DFT results

- Zr4Co3NiSi4 (Pm): TPSS density of states within about 0.4 eV of the Fermi level 0.692 states/eV per atom
- CrBiTe2 (#166), at 1.5 GPa: HSE06 density of states within about 0.4 eV of the Fermi level 0.228 states/eV per atom, largest spin moment on one atom 3.166 μB
- Sc8ZrP6 (#148), at 1.5 GPa: r²SCAN density of states within about 0.4 eV of the Fermi level 0.442 states/eV per atom
- Y4SiGeTe2 (#65): r²SCAN density of states within about 0.4 eV of the Fermi level 0.259 states/eV per atom, energy relative to the P2/m order 110.5 meV/atom
- FePO (#14): TASK density of states within about 0.4 eV of the Fermi level 0.285 states/eV per atom, spin polarisation near the Fermi level -93.17 %, largest spin moment on one atom 1.268 μB
- Sc6Bi2SbTe3 (C2/m): GGA-PBEsol density of states within about 0.4 eV of the Fermi level 0.553 states/eV per atom
- IrF2I2 (#65): LDA density of states within about 0.4 eV of the Fermi level 0.303 states/eV per atom
- ZrPtNi3Pd (#8), Cm-ordered, unlike-pair fraction 42%: r²SCAN density of states within about 0.4 eV of the Fermi level 0.938 states/eV per atom, energy relative to the R3m order -7.253 meV/atom
- Ga3B3As4Sb2 (#156), with the lattice vectors of Al3B3As4Sb2: r²SCAN density of states within about 0.4 eV of the Fermi level 0.105 states/eV per atom
- MoPt4S6Se4 (#156): r2SCAN+rVV10 density of states within about 0.4 eV of the Fermi level 0.222 states/eV per atom
- CaFeIrGe2 (#22), I-4m2 atomic arrangement: GGA-PBEsol (remark: doubtful: it relaxed to a cell whose proportions differ from the given one's by over 8%) density of states within about 0.4 eV of the Fermi level 0.692 states/eV per atom, spin polarisation near the Fermi level -41.57 %, largest spin moment on one atom 0.891 μB
- Cd2Ta3O8 (#12), with the lattice vectors of Mg2Ta3O8: GGA-PBEsol density of states within about 0.4 eV of the Fermi level 0.295 states/eV per atom
- W2Ir6SiGe3 (#107): TM density of states within about 0.4 eV of the Fermi level 0.507 states/eV per atom
- RuW3Ni2Cu2Al8 (#69): optB86b-vdW density of states within about 0.4 eV of the Fermi level 0.504 states/eV per atom
- Co5NiAl6 (Cmmm): r²SCAN density of states within about 0.4 eV of the Fermi level 0.535 states/eV per atom
- Ta2WVTe8 (#156), under biaxial strain of -1.6% in the (0001) plane: rev-vdW-DF2 (remark: doubtful) density of states within about 0.4 eV of the Fermi level 0.610 states/eV per atom, energy relative to the unstrained cell 5.727 meV/atom
- Mn4Ru8SbAs3 (#221), uniaxial strain ε = -0.75% along [001]: BEEF-vdW density of states within about 0.4 eV of the Fermi level 0.606 states/eV per atom, spin polarisation near the Fermi level 82.45 %, largest spin moment on one atom 3.495 μB, energy relative to the unstrained cell 0.541 meV/atom, uniaxial stress, positive in tension -1.582 GPa
- Ti4MoWSe2Te10 (#8), uniaxial strain ε = -2% along [010]: r2SCAN+rVV10 density of states within about 0.4 eV of the Fermi level 0.686 states/eV per atom, energy relative to the unstrained cell 2.666 meV/atom, uniaxial stress, positive in tension -1.689 GPa
- Ni5InCu4Bi2 (#8): HISS density of states within about 0.4 eV of the Fermi level 0.339 states/eV per atom
- CeY3Rh4P4 (#5), under biaxial strain of +2% in the (001) plane: vdW-DF2 (remark: doubtful: the average over energy may be far from the value at the Fermi level itself, and can even change the other way) density of states within about 0.4 eV of the Fermi level 1.061 states/eV per atom
- WNb10 (#12): SOGGA density of states within about 0.4 eV of the Fermi level 1.308 states/eV per atom
- MgIn7La4Pt2Li2 (P1): r²SCAN density of states within about 0.4 eV of the Fermi level 0.594 states/eV per atom
- Ag3Cu3Pt (#63), under biaxial strain of -0.5% in the (100) plane: r²SCAN density of states within about 0.4 eV of the Fermi level 0.280 states/eV per atom, energy relative to the unstrained cell 0.501 meV/atom, mean in-plane stress, positive in tension -0.975 GPa
- FeCo2Ni9 (#123): GGA-PBEsol density of states within about 0.4 eV of the Fermi level 1.249 states/eV per atom, spin polarisation near the Fermi level -69.24 %, largest spin moment on one atom 2.758 μB, magnetocrystalline anisotropy (positive for an easy axis) -0.023 meV/atom, magnetocrystalline anisotropy per volume (positive for an easy axis) -0.350 MJ/m³, orbital moment of the most magnetic element 0.052 μB
- Fe2Pt2Pd5 (#12), alternating spin-up and spin-down (010) planes: GGA-PBEsol density of states within about 0.4 eV of the Fermi level 1.032 states/eV per atom, largest spin moment on one atom 3.121 μB, energy relative to the ferromagnetic start 48.52 meV per Fe atom
- Fe6Al2GaB6 (C2/m): GGA-PBEsol density of states within about 0.4 eV of the Fermi level 0.498 states/eV per atom, spin polarisation near the Fermi level -10.73 %, largest spin moment on one atom 1.236 μB
- Ca3Ni8Ga (#160), at 5 GPa: r²SCAN density of states within about 0.4 eV of the Fermi level 0.714 states/eV per atom
- Hf3Co6B3Si2Ge (#42): r2SCAN+rVV10+SOC density of states within about 0.4 eV of the Fermi level 0.432 states/eV per atom
- Ba4Sn2Bi5 (#10): LDA density of states within about 0.4 eV of the Fermi level 0.506 states/eV per atom
- La2RhIn8 (#123), sheared by +2.25% between the [001] and [110] axes: optB88-vdW density of states within about 0.4 eV of the Fermi level 0.436 states/eV per atom
- Cr2TiNbN4 (P2/m), spins 120° spiral: GGA-PBEsol density of states within about 0.4 eV of the Fermi level 0.487 states/eV per atom, largest spin moment on one atom 2.024 μB, energy relative to the parallel start 34.93 meV per Cr atom
- Pd8Sn3 (#12), +4.5% [100] uniaxial strain, lateral dimensions fixed: WC (remark: doubtful: the average over energy may be far from the value at the Fermi level itself, and can even change the other way) density of states within about 0.4 eV of the Fermi level 0.476 states/eV per atom